Computed values

Compound  System  Theory  Remark  avg. ICOHP (Cu–Cu back bonds, intact), before modification, surface Cu binding 1 added H [eV]  Back-bond strength as mean ICOHP after modification, intact Cu–Cu bonds of surface Cu bonded to 1 added H [eV]
initially bare Cu(100), after adsorbing 3.9 H per nm²  1.01 nm² cell  r2SCAN+rVV10  from a provisional projection  -0.91  -0.83